First-principles data

Formula	Symmetry	Functional	Formation energy [eV atom⁻¹]
Ge2O10Sn3	P21/c, No. 14	r²SCAN	-1.79